Relaxed structures from a DFT study of a Ge dangling bond (backed by two Ge and one O) near the interface of GeO2 on Ge(001)

They can include metastable forms and reference structures, such as a clean host or a free molecule. Learned potentials proposed many of the starting structures, and made any amorphous part.

A reaction's end (Ge124H8NO63, net moment 1 μB), relaxed in r2SCAN:
196
Lattice="11.3532 0 0 0 11.3532 0 0.4811 -0.3806 28.5721" pbc="T T T"
H 4.285 9.336 0.041
O 4.983 4.88 0.137
O 10.711 10.195 0.068
O 5.767 0.526 0.535
O 3.157 2.846 0.832
O 8.619 8.258 0.775
H 11.121 5.422 0.981
Ge 7.168 1.337 1.295
Ge 1.986 7.456 1.262
Ge 1.963 1.669 1.443
Ge 9.804 9.46 1.398
Ge 4.265 4.053 1.528
Ge 10.162 4.369 1.532
Ge 3.828 9.192 1.475
Ge 7.46 7.15 1.621
Ge 2.915 5.662 2.739
Ge 0.188 8.374 2.733
Ge 3.027 11.195 2.713
Ge 8.586 11.201 2.651
Ge 0.168 2.77 2.757
Ge 5.897 2.787 2.819
Ge 5.724 8.381 2.825
Ge 8.725 5.624 3.015
Ge 10.052 1.287 4.086
Ge 4.468 1.273 4.163
Ge 1.534 4.224 4.197
Ge 1.513 9.898 4.17
Ge 7.169 9.876 4.17
Ge 7.242 4.186 4.296
Ge 4.383 6.939 4.255
Ge 10.193 7.038 4.309
Ge 3.007 2.754 5.535
Ge 0.094 -0.069 5.593
Ge 8.694 2.721 5.595
Ge 2.961 8.451 5.583
Ge 8.656 8.482 5.58
Ge 5.841 -0.074 5.661
Ge 0.188 5.592 5.714
Ge 5.796 5.57 5.693
Ge 1.55 1.368 6.97
Ge 10.078 4.16 7.045
Ge 7.243 7.055 7.01
Ge 4.386 9.853 7.024
Ge 10.047 9.883 7.05
Ge 7.27 1.347 7.055
Ge 4.38 4.139 7.063
Ge 1.596 7.045 7.075
Ge 2.965 -0.051 8.396
Ge 0.16 2.763 8.448
Ge 8.652 5.626 8.41
Ge 5.82 8.453 8.448
Ge 8.663 -0.053 8.498
Ge 5.836 2.756 8.463
Ge 2.996 5.605 8.481
Ge 11.49 8.461 8.451
Ge 4.381 1.341 9.845
Ge 7.245 4.232 9.842
Ge 1.566 9.901 9.844
Ge 10.101 1.372 9.9
Ge 1.554 4.189 9.883
Ge 4.421 7.034 9.889
Ge 10.061 7.029 9.853
Ge 7.219 9.877 9.89
Ge 5.769 -0.062 11.287
Ge 11.53 -0.051 11.302
Ge 2.991 2.768 11.28
Ge 8.688 2.86 11.26
Ge 5.831 5.605 11.299
Ge 11.473 5.615 11.276
Ge 2.989 8.493 11.262
Ge 8.655 8.453 11.282
Ge 7.189 1.466 12.582
Ge 1.544 7.067 12.636
Ge 1.605 1.36 12.742
Ge 4.388 4.194 12.712
Ge 7.237 7.035 12.708
Ge 10.098 9.875 12.684
Ge 10.099 4.23 12.771
Ge 4.369 9.885 12.76
Ge 8.637 0.067 13.898
Ge 2.982 5.696 14.046
Ge 5.799 2.774 14.141
Ge 5.808 8.437 14.124
Ge 11.525 8.44 14.128
Ge 2.958 -0.059 14.238
Ge 11.582 2.811 14.162
Ge 8.656 5.67 14.167
Ge 7.277 9.986 15.288
Ge 10.085 1.33 15.417
Ge 7.202 4.24 15.534
Ge 4.483 1.28 15.638
Ge 4.296 7.103 15.568
Ge 10.055 7.12 15.615
Ge 1.506 9.858 15.659
Ge 1.769 4.416 15.755
Ge 9.078 9.135 16.629
Ge 8.842 2.919 16.757
H 2.37 5.471 16.833
Ge 10.915 10.853 16.797
Ge 5.95 -0.203 16.92
Ge 5.617 5.516 16.893
Ge 3.387 3.033 16.978
Ge 11.171 5.377 16.951
Ge 2.892 8.453 17.133
O 9.888 4.229 17.327
O 4.663 4.152 17.539
H 6.802 0.667 17.839
O 1.98 7.277 18.119
O 6.331 6.488 18.21
O 8.174 9.175 18.183
O 8.456 2.137 18.308
Ge 4.569 9.734 18.364
O 11.066 0.13 18.462
O 2.543 2.511 18.46
N 0.323 5.586 18.803
O 10.305 7.648 18.94
H 1.112 4.978 19.006
H 10.871 5.185 19.294
O 3.839 11.091 19.256
Ge 0.689 7.481 19.395
O 1.085 9.25 19.456
O 6.895 4.01 19.589
Ge 9.022 8.62 19.614
O 5.307 8.741 19.649
Ge 8.312 2.982 19.821
Ge 6.262 7.286 19.775
Ge 11.333 10.508 19.902
Ge 2.744 2.941 20.142
O 9.811 3.805 20.211
O 3.912 4.234 20.219
O 7.84 7.668 20.456
O 9.784 9.906 20.523
O 1.233 3.627 20.675
Ge 5.577 4.422 20.693
Ge 4.027 0.163 20.926
O 5.676 6.142 20.983
O 0.728 0.193 21.075
O 8.05 1.867 21.128
O 3.14 1.633 21.197
O 0.891 7.178 21.151
O 5.7 0.531 21.307
Ge 11.029 3.572 21.465
O 3.488 10.206 21.921
Ge 6.572 1.845 22.06
O 5.853 3.442 22.108
O 10.871 4.993 22.427
O 10.702 2.2 22.463
O 5.646 8.381 22.537
Ge 11.599 0.707 22.668
Ge 11.679 6.52 22.659
Ge 4.423 9.477 23.197
O 10.583 10.853 23.383
O 10.375 7.399 23.491
O 7.637 6.319 23.636
O 1.628 0.973 23.688
O 6.959 1.54 23.715
O 3.431 3.102 23.695
O 1.687 6.255 23.734
Ge 6.073 7.12 23.706
O 4.621 6.104 23.903
H 3.936 3.799 24.132
O 3.219 8.618 24.126
O 5.064 10.8 24.144
O 8.005 10.376 24.416
Ge 9.172 6.624 24.532
Ge 3.132 6.91 24.478
Ge 6.619 0.075 24.592
Ge 2.181 2.337 24.627
Ge 9.597 -0.296 24.823
O 0.861 3.468 24.832
O 6.021 8.196 25.106
O 9.897 5.157 25.15
H 9.529 1.141 25.299
O 8.712 7.602 25.92
Ge 11.169 4.275 25.963
O 2.872 1.681 26.095
O 10.15 9.963 26.058
O 3.038 6.603 26.201
O 6.524 0.609 26.256
O 1.588 10.414 26.333
Ge 7.082 7.974 26.461
O 0.53 7.834 26.722
O 10.375 2.966 26.827
Ge 2.666 0.235 27.041
Ge 11.558 9.534 26.951
O 0.764 5.154 27.154
O 6.397 6.559 27.214
Ge 1.689 6.655 27.349
O 4.189 10.772 27.35
O 6.871 9.395 27.458
Ge 5.935 10.899 27.5
O 8.083 4.301 27.674
Ge 9.337 3.195 28.231
Ge 6.946 5.418 28.424
O 1.808 0.662 28.502
O 8.602 1.613 28.526

A reaction's end (Ge124H8NO63, net moment 1 μB), relaxed in r2SCAN:
196
Lattice="11.3532 0 0 0 11.3532 0 0.4811 -0.3806 28.5721" pbc="T T T"
H 4.346 9.261 0.05
O 4.999 4.831 0.09
O 5.797 0.564 0.585
O 3.147 2.841 0.801
O 8.557 8.23 0.772
H 11.122 5.454 1.03
Ge 7.212 1.375 1.317
Ge 2.027 7.439 1.292
Ge 9.747 9.47 1.293
Ge 1.956 1.661 1.415
Ge 4.27 4.035 1.497
Ge 10.167 4.373 1.53
Ge 3.854 9.173 1.476
Ge 7.436 7.115 1.655
Ge 0.178 8.404 2.642
Ge 8.6 11.193 2.639
Ge 0.169 2.76 2.74
Ge 2.938 5.639 2.743
Ge 3.036 11.191 2.682
Ge 5.901 2.799 2.817
Ge 5.72 8.364 2.85
Ge 8.723 5.605 3.022
Ge 4.465 1.273 4.14
Ge 10.055 1.279 4.074
Ge 1.501 9.899 4.127
Ge 1.533 4.211 4.18
Ge 7.169 9.876 4.157
Ge 7.234 4.185 4.306
Ge 4.378 6.923 4.271
Ge 10.194 7.064 4.253
Ge 2.999 2.743 5.52
Ge 8.685 2.708 5.584
Ge 2.936 8.445 5.561
Ge 8.655 8.479 5.556
Ge 0.094 11.275 5.574
Ge 5.83 11.276 5.639
Ge 0.177 5.604 5.665
Ge 5.792 5.564 5.704
Ge 7.255 1.337 7.038
Ge 1.541 1.359 6.954
Ge 10.072 4.168 7.01
Ge 7.244 7.055 6.997
Ge 4.371 9.851 6.997
Ge 10.04 9.875 7.027
Ge 4.369 4.125 7.052
Ge 1.574 7.034 7.05
Ge 2.951 -0.061 8.38
Ge 5.817 2.738 8.45
Ge 0.147 2.766 8.416
Ge 8.64 5.612 8.394
Ge 5.807 8.45 8.421
Ge 11.468 8.442 8.428
Ge 8.646 -0.068 8.47
Ge 2.976 5.597 8.452
Ge 4.358 1.332 9.837
Ge 7.221 4.219 9.821
Ge 10.038 7.019 9.841
Ge 1.551 9.875 9.811
Ge 10.078 1.368 9.855
Ge 1.546 4.179 9.862
Ge 4.398 7.03 9.851
Ge 7.198 9.872 9.869
Ge 11.511 -0.066 11.236
Ge 8.65 2.828 11.229
Ge 11.468 5.609 11.248
Ge 2.98 8.484 11.241
Ge 5.738 -0.084 11.272
Ge 2.978 2.767 11.279
Ge 5.783 5.59 11.261
Ge 8.619 8.44 11.268
Ge 7.138 1.448 12.568
Ge 1.551 7.05 12.617
Ge 10.085 9.878 12.632
Ge 1.594 1.3 12.687
Ge 4.383 4.189 12.726
Ge 10.076 4.204 12.697
Ge 7.162 7.026 12.672
Ge 4.333 9.88 12.764
Ge 8.585 0.026 13.853
Ge 11.531 2.729 14.052
Ge 2.924 5.646 14.076
Ge 8.612 5.642 14.058
Ge 5.738 8.414 14.143
Ge 11.536 8.461 14.065
Ge 5.75 2.728 14.159
Ge 2.978 -0.016 14.257
Ge 10.022 1.312 15.345
Ge 7.224 9.978 15.288
Ge 10.019 7.11 15.427
Ge 1.51 4.221 15.487
Ge 7.221 4.213 15.469
Ge 4.223 7.056 15.627
Ge 1.499 9.871 15.648
Ge 4.301 1.46 15.763
Ge 9.065 9.056 16.537
Ge 8.9 2.962 16.735
Ge 10.837 10.828 16.705
Ge 5.925 -0.072 16.832
Ge 5.668 5.485 16.836
Ge 11.186 5.485 16.81
Ge 3.134 3.368 17.184
Ge 2.924 8.566 17.208
O 10.002 4.244 17.26
O 4.755 4.099 17.496
H 6.861 0.707 17.756
H 2.342 5.939 18.053
O 6.479 6.423 18.121
O 8.357 8.836 18.162
O 10.815 0.199 18.344
O 8.506 2.163 18.276
Ge 4.754 9.756 18.332
N 2.456 4.998 18.423
O 2.615 2.3 18.535
O 2.006 7.648 18.523
H 1.579 4.788 18.897
H 3.162 5.065 19.157
O 4.001 11.043 19.285
O 10.668 7.569 19.355
O 6.937 3.956 19.616
O 5.478 8.685 19.571
Ge 6.366 7.184 19.692
Ge 9.157 8.438 19.656
Ge 8.379 2.964 19.811
Ge 0.928 8.116 19.837
O 1.071 9.85 19.874
Ge 11.003 10.873 19.929
O 9.849 3.841 20.131
Ge 2.689 2.724 20.23
O 4.023 3.86 20.386
O 7.946 7.462 20.438
O 9.631 9.912 20.489
O 1.295 3.667 20.711
Ge 5.653 4.333 20.751
O 5.576 6.077 20.827
Ge 4.06 0.086 20.962
O 11.359 0.852 20.972
O 8.136 1.826 21.118
O 2.852 1.317 21.218
O 5.661 0.674 21.344
Ge 11.044 3.825 21.397
O 1.292 7.541 21.448
O 3.619 10.045 21.887
Ge 6.692 1.849 22.113
O 10.926 5.414 22.056
O 6.079 3.495 22.23
O 5.764 8.288 22.598
Ge 11.193 1.09 22.7
O 10.682 2.761 22.728
Ge 0.473 6.705 22.77
Ge 4.518 9.381 23.214
O 10.029 -0.046 23.262
O 3.413 2.793 23.569
O 10.498 7.533 23.61
O 1.257 0.935 23.715
O 7.111 1.429 23.736
O 1.765 6.205 23.846
O 7.773 6.345 23.752
Ge 6.183 7.088 23.83
H 3.924 3.509 23.969
O 4.734 6.057 24.011
O 5.099 10.766 24.113
O 3.31 8.553 24.163
Ge 2.13 2.182 24.582
Ge 9.309 6.699 24.631
Ge 3.235 6.857 24.572
Ge 6.621 0.035 24.658
O 7.97 10.272 24.696
O 1.075 3.523 24.933
Ge 9.565 11.012 24.932
O 10.13 5.229 25.108
O 6.089 8.203 25.19
O 10.577 9.732 25.516
H 9.553 0.901 25.798
O 2.873 1.435 25.974
Ge 11.288 4.27 26.006
O 8.8 7.617 26.049
O 6.438 0.652 26.285
O 3.105 6.612 26.297
O 1.765 10.105 26.519
Ge 7.156 8.008 26.551
O 10.391 2.979 26.791
O 0.478 7.671 26.902
Ge 11.568 9.391 26.887
Ge 2.687 0.111 27.079
O 0.88 5.057 27.26
O 6.429 6.602 27.277
Ge 1.76 6.583 27.45
O 6.954 9.449 27.521
O 4.229 10.745 27.479
O 8.123 4.344 27.64
Ge 5.966 10.922 27.564
Ge 9.361 3.222 28.207
Ge 6.955 5.399 28.44
O 10.804 9.891 28.384
O 1.782 0.662 28.47
O 8.606 1.65 28.513

A reaction's end (Ge124H8NO63, net moment 1 μB), relaxed in r2SCAN:
196
Lattice="11.3532 0 0 0 11.3532 0 0.4811 -0.3806 28.5721" pbc="T T T"
H 4.29 9.33 0.036
O 4.982 4.904 0.139
O 10.763 10.17 0.092
O 5.774 0.52 0.535
O 3.168 2.848 0.826
O 8.633 8.258 0.773
H 11.133 5.414 0.98
Ge 7.176 1.329 1.294
Ge 1.986 7.458 1.262
Ge 1.971 1.671 1.434
Ge 9.819 9.455 1.407
Ge 4.273 4.058 1.524
Ge 10.171 4.364 1.531
Ge 3.833 9.188 1.471
Ge 7.472 7.15 1.615
Ge 2.918 5.66 2.737
Ge 0.196 8.368 2.744
Ge 3.035 11.195 2.701
Ge 8.595 11.197 2.651
Ge 0.178 2.766 2.755
Ge 5.907 2.787 2.811
Ge 5.733 8.379 2.817
Ge 8.734 5.622 3.01
Ge 10.063 1.283 4.083
Ge 4.476 1.271 4.153
Ge 1.541 4.219 4.196
Ge 4.391 6.938 4.249
Ge 1.525 9.898 4.165
Ge 7.175 9.87 4.166
Ge 7.252 4.183 4.289
Ge 10.2 7.03 4.312
Ge 3.015 2.748 5.53
Ge 0.106 -0.072 5.59
Ge 8.703 2.718 5.59
Ge 2.971 8.452 5.577
Ge 8.661 8.475 5.577
Ge 0.195 5.583 5.715
Ge 5.805 5.568 5.685
Ge 5.847 11.277 5.655
Ge 7.278 1.343 7.046
Ge 1.561 1.362 6.97
Ge 10.086 4.151 7.046
Ge 7.25 7.047 7.01
Ge 4.394 9.852 7.022
Ge 10.055 9.877 7.038
Ge 4.389 4.137 7.054
Ge 1.605 7.043 7.065
Ge 2.973 -0.057 8.402
Ge 0.171 2.757 8.447
Ge 8.658 5.615 8.414
Ge 5.828 8.449 8.445
Ge 11.49 8.45 8.438
Ge 8.674 -0.057 8.484
Ge 5.844 2.754 8.452
Ge 3.007 5.606 8.471
Ge 4.396 1.345 9.841
Ge 7.245 4.222 9.845
Ge 1.559 9.888 9.832
Ge 10.106 1.364 9.892
Ge 1.567 4.192 9.871
Ge 4.429 7.03 9.887
Ge 10.071 7.018 9.852
Ge 7.238 9.871 9.874
Ge 5.801 -0.059 11.27
Ge 11.528 -0.067 11.293
Ge 3.01 2.786 11.271
Ge 8.692 2.847 11.259
Ge 5.837 5.601 11.306
Ge 11.486 5.604 11.278
Ge 8.663 8.443 11.276
Ge 2.977 8.48 11.252
Ge 7.21 1.454 12.601
Ge 1.553 7.049 12.65
Ge 1.607 1.368 12.691
Ge 4.397 4.2 12.733
Ge 7.253 7.024 12.709
Ge 4.377 9.893 12.701
Ge 10.096 9.86 12.684
Ge 10.092 4.216 12.763
Ge 8.648 0.038 13.936
Ge 11.55 2.743 14.136
Ge 2.954 5.66 14.095
Ge 5.769 8.425 14.074
Ge 11.527 8.437 14.13
Ge 3.009 -0.005 14.169
Ge 5.827 2.779 14.153
Ge 8.68 5.667 14.188
Ge 7.182 9.99 15.262
Ge 10.136 1.23 15.471
Ge 1.609 4.21 15.55
Ge 1.597 9.883 15.541
Ge 7.24 4.219 15.561
Ge 4.304 7.098 15.553
Ge 10.088 7.103 15.644
Ge 4.47 1.335 15.65
Ge 8.962 9.083 16.576
Ge 8.934 2.904 16.767
Ge 5.907 -0.186 16.924
Ge 11.293 5.375 16.928
Ge 5.624 5.531 16.888
Ge 10.984 10.557 16.902
Ge 3.306 3.095 16.951
Ge 2.888 8.456 17.092
O 10.013 4.199 17.286
H 11.398 9.107 17.445
O 4.491 4.304 17.515
H 6.816 0.649 17.824
O 1.914 7.296 18.03
O 6.327 6.489 18.215
O 8.185 9.092 18.187
O 8.48 2.165 18.316
O 2.491 2.544 18.438
Ge 4.543 9.725 18.365
O 11.098 0.068 18.478
N 0.421 5.534 18.782
H 1.242 4.966 18.966
O 10.295 7.5 19.086
H 10.988 5.088 19.263
O 3.804 11.075 19.257
Ge 0.708 7.427 19.425
O 6.842 3.983 19.569
Ge 9.028 8.559 19.635
O 5.28 8.735 19.649
O 1.107 9.179 19.629
Ge 8.289 2.999 19.828
Ge 6.239 7.282 19.783
Ge 11.336 10.466 19.939
Ge 2.704 2.922 20.134
O 9.773 3.841 20.246
O 3.874 4.213 20.222
O 7.802 7.667 20.483
O 9.767 9.873 20.519
O 1.192 3.579 20.69
Ge 5.538 4.41 20.69
Ge 4.007 0.147 20.926
O 5.639 6.129 20.976
O 0.71 0.176 21.102
O 8.025 1.867 21.118
O 3.118 1.616 21.182
O 0.993 7.011 21.153
O 5.68 0.524 21.299
Ge 10.993 3.551 21.488
O 3.478 10.192 21.928
Ge 6.55 1.838 22.054
O 5.835 3.437 22.106
O 10.651 2.168 22.468
O 10.879 4.943 22.496
O 5.639 8.366 22.536
Ge 11.579 0.695 22.688
Ge 11.708 6.467 22.674
Ge 4.418 9.463 23.198
O 10.587 10.834 23.427
O 10.395 7.377 23.468
O 7.644 6.315 23.633
O 1.618 0.979 23.689
O 6.947 1.53 23.706
O 3.429 3.098 23.685
Ge 6.078 7.112 23.709
O 1.687 6.228 23.792
O 4.629 6.092 23.921
H 3.937 3.796 24.116
O 3.218 8.603 24.13
O 5.059 10.787 24.145
O 8.001 10.373 24.437
Ge 9.186 6.625 24.518
Ge 3.142 6.898 24.5
Ge 6.611 0.071 24.592
Ge 2.183 2.338 24.625
O 0.863 3.465 24.838
Ge 9.586 -0.29 24.853
O 6.026 8.195 25.104
O 9.891 5.167 25.18
H 9.507 1.154 25.303
O 8.73 7.632 25.89
Ge 11.174 4.278 25.967
O 2.888 1.676 26.084
O 10.138 10.004 26.12
O 3.057 6.613 26.228
O 6.512 0.612 26.255
O 1.593 10.413 26.331
Ge 7.102 7.981 26.449
O 0.534 7.837 26.712
O 10.385 2.965 26.831
Ge 2.671 0.236 27.035
Ge 11.566 9.536 26.962
O 0.773 5.155 27.157
O 6.435 6.554 27.195
Ge 1.689 6.661 27.354
O 4.189 10.769 27.362
O 6.876 9.395 27.455
Ge 5.936 10.896 27.5
O 8.078 4.276 27.683
Ge 9.346 3.183 28.234
Ge 6.959 5.418 28.419
O 1.81 0.677 28.491
O 8.62 1.596 28.527

A reaction's end (Ge124H8NO63, net moment 1 μB), relaxed in HSE06:
196
Lattice="11.3532 0 0 0 11.3532 0 0.4811 -0.3806 28.5721" pbc="T T T"
O 5.039 4.793 0.136
H 4.322 9.284 0.069
O 5.783 0.573 0.578
O 3.156 2.836 0.843
O 8.579 8.241 0.814
H 11.152 5.436 1.038
Ge 7.19 1.366 1.328
Ge 2.022 7.44 1.321
Ge 9.757 9.485 1.326
Ge 1.963 1.658 1.434
Ge 4.279 4.023 1.53
Ge 3.857 9.17 1.504
Ge 10.186 4.369 1.551
Ge 7.461 7.118 1.673
Ge 0.187 8.41 2.672
Ge 3.045 11.188 2.702
Ge 8.599 11.199 2.656
Ge 0.184 2.752 2.759
Ge 5.907 2.786 2.848
Ge 2.95 5.638 2.756
Ge 5.74 8.359 2.861
Ge 8.746 5.603 3.041
Ge 10.075 1.267 4.086
Ge 1.524 9.892 4.148
Ge 4.484 1.254 4.163
Ge 1.559 4.199 4.193
Ge 7.191 9.864 4.174
Ge 7.263 4.171 4.319
Ge 4.406 6.912 4.276
Ge 10.223 7.054 4.276
Ge 3.029 2.732 5.532
Ge 8.721 2.696 5.592
Ge 2.974 8.436 5.561
Ge 8.686 8.468 5.569
Ge 0.119 11.266 5.588
Ge 0.217 5.592 5.681
Ge 5.823 5.553 5.711
Ge 5.86 11.261 5.656
Ge 1.579 1.343 6.962
Ge 7.3 1.316 7.044
Ge 10.117 4.144 7.017
Ge 7.286 7.034 7.003
Ge 4.412 9.825 7.007
Ge 10.081 9.855 7.039
Ge 4.407 4.108 7.06
Ge 1.631 7.02 7.053
Ge 2.994 -0.082 8.38
Ge 0.197 2.748 8.427
Ge 5.866 2.719 8.446
Ge 8.693 5.591 8.393
Ge 0.173 8.421 8.423
Ge 5.858 8.428 8.428
Ge 8.692 -0.088 8.48
Ge 3.027 5.582 8.463
Ge 4.413 1.307 9.825
Ge 7.285 4.185 9.813
Ge 10.111 6.989 9.828
Ge 1.611 9.844 9.813
Ge 10.144 1.333 9.861
Ge 1.596 4.164 9.867
Ge 4.47 7 9.863
Ge 7.259 9.841 9.878
Ge 0.22 -0.109 11.244
Ge 8.721 2.799 11.223
Ge 3.049 8.457 11.241
Ge 5.789 -0.109 11.262
Ge 3.037 2.742 11.262
Ge 5.879 5.562 11.261
Ge 11.522 5.587 11.261
Ge 8.708 8.404 11.252
Ge 7.221 1.4 12.545
Ge 1.619 7.027 12.616
Ge 10.159 9.826 12.647
Ge 1.659 1.273 12.67
Ge 4.45 4.166 12.694
Ge 10.127 4.174 12.709
Ge 7.283 6.987 12.664
Ge 4.413 9.846 12.762
Ge 8.646 -0.032 13.852
Ge 11.584 2.679 14.029
Ge 3.037 5.646 14.048
Ge 5.865 2.729 14.104
Ge 8.682 5.6 14.113
Ge 0.287 8.442 14.094
Ge 5.836 8.358 14.094
Ge 2.994 -0.103 14.245
Ge 10.083 1.246 15.334
Ge 7.334 9.87 15.28
Ge 1.721 4.083 15.393
Ge 7.255 4.174 15.532
Ge 10.168 7.037 15.462
Ge 4.551 1.26 15.613
Ge 4.301 7.094 15.594
Ge 1.627 9.771 15.742
Ge 11.33 5.228 16.617
Ge 9.201 8.993 16.555
Ge 8.928 2.862 16.739
Ge 10.949 10.79 16.696
Ge 5.646 5.49 16.833
Ge 3.386 3.03 16.898
Ge 6.01 11.091 16.878
O 10.103 4.104 17.181
Ge 2.832 8.252 17.359
O 4.488 4.295 17.49
H 6.895 0.578 17.802
O 6.451 6.378 18.153
O 8.459 8.761 18.151
O 10.842 0.212 18.308
O 8.529 2.186 18.332
Ge 4.636 9.648 18.301
O 2.512 2.507 18.353
N 0.549 5.511 18.432
H 1.36 6.142 18.58
H 0.728 4.608 18.883
H 11.133 5.962 18.939
O 2.133 7.567 19.063
O 3.971 11.026 19.209
O 5.523 8.715 19.541
O 6.758 3.871 19.554
O 10.709 7.677 19.606
Ge 6.36 7.202 19.692
Ge 9.153 8.501 19.72
Ge 8.272 3.02 19.829
Ge 10.953 10.965 19.926
O 1.034 9.972 19.954
Ge 2.626 2.861 20.056
O 9.65 4.02 20.228
Ge 0.963 8.253 20.151
O 3.849 4.071 20.3
O 1.089 3.605 20.428
O 7.93 7.51 20.447
O 9.55 10.04 20.452
Ge 5.51 4.38 20.686
Ge 3.997 0.142 20.867
O 5.617 6.106 20.855
O 11.234 0.951 20.973
O 2.84 1.438 21.017
O 8.051 1.917 21.159
O 5.592 0.712 21.288
Ge 10.982 3.906 21.355
O 1.146 7.927 21.846
O 11.142 5.527 21.901
O 3.565 10.141 21.859
Ge 6.57 1.901 22.091
O 5.895 3.516 22.156
O 5.674 8.315 22.622
Ge 11.153 1.187 22.701
O 10.691 2.875 22.715
Ge 0.393 6.782 22.922
Ge 4.433 9.436 23.186
O 10.012 0.066 23.321
O 1.253 1.022 23.65
O 3.37 2.859 23.574
O 6.955 1.504 23.725
O 10.319 7.47 23.677
O 7.638 6.311 23.812
Ge 6.073 7.106 23.843
H 3.893 3.569 23.958
O 4.618 6.101 24.037
O 1.649 6.264 24.02
O 3.243 8.602 24.148
O 5.042 10.784 24.108
Ge 6.545 0.09 24.645
Ge 2.105 2.229 24.583
Ge 3.159 6.931 24.631
Ge 9.163 6.637 24.702
O 7.91 10.357 24.653
Ge 9.5 -0.29 24.959
O 1.027 3.533 24.969
O 10.044 5.19 25.134
O 6.012 8.198 25.215
O 10.46 9.76 25.583
H 9.475 0.934 25.85
O 2.84 1.467 25.965
Ge 11.247 4.285 26.034
O 8.685 7.572 26.103
O 6.374 0.664 26.284
O 3.077 6.725 26.36
O 1.671 10.209 26.479
Ge 7.051 7.998 26.585
O 10.388 2.99 26.839
Ge 11.517 9.45 26.91
O 0.461 7.743 26.963
Ge 2.651 0.151 27.074
O 0.835 5.12 27.25
O 6.35 6.609 27.353
Ge 1.721 6.631 27.487
O 6.882 9.463 27.51
O 4.179 10.764 27.48
Ge 5.913 10.94 27.565
O 8.139 4.374 27.674
Ge 9.351 3.229 28.242
O 10.811 9.93 28.436
O 1.784 0.694 28.484
Ge 6.953 5.403 28.47
O 8.586 1.673 28.55
